Calculated properties

Ba2Pt8As [Amm2, no. 38] was studied in r2SCAN, where its 450 nm reflectance equals 53 %, its 550 nm reflectance equals 57 %, its 633 nm reflectance equals 59 % and its 650 nm reflectance equals 59 %. Within r2SCAN, Y3Ni4Ga4 [Immm] is found to have a 450 nm reflectance of 50 %, a 550 nm reflectance of 58 %, a 633 nm reflectance of 63 % and a 650 nm reflectance of 63 %. Within r2SCAN, Sc3CoAl5 [Amm2] is found to have a 450 nm reflectance of 51 %, a 550 nm reflectance of 53 %, a 633 nm reflectance of 54 % and a 650 nm reflectance of 54 %. Within r2SCAN, Nb2Co2Zn [P4/mbm, no. 127] is found to have a 450 nm reflectance of 58 %, a 550 nm reflectance of 56 %, a 633 nm reflectance of 56 % and a 650 nm reflectance of 56 %. Mg3Rh4Ga [P4/mmm, no. 123] was studied in r2SCAN, where its 450 nm reflectance equals 49 %, its 550 nm reflectance equals 53 %, its 633 nm reflectance equals 53 % and its 650 nm reflectance equals 53 %. Ca2C2At [C2/c, no. 15] was studied in r2SCAN, where its 450 nm reflectance equals 13 %, its 550 nm reflectance equals 14 %, its 633 nm reflectance equals 11 % and its 650 nm reflectance equals 11 %. Within r2SCAN, HfTaB3 [Cmcm, no. 63] is found to have a 450 nm reflectance of 48 %, a 550 nm reflectance of 51 %, a 633 nm reflectance of 53 % and a 650 nm reflectance of 53 %. Within r2SCAN, V4Mo3Pd [P4/mmm] is found to have a 450 nm reflectance of 60 %, a 550 nm reflectance of 63 %, a 633 nm reflectance of 66 % and a 650 nm reflectance of 68 %.